{"formula": "monoclinic HfO2", "case": "Ba-S pair (Ba(Hf)–S(O))", "xc": "HSE06", "remark": "Ba_Hf–S_O(+4) may not be converged", "total magnetic moment in charge state +4 [Bohr magnetons]": 0}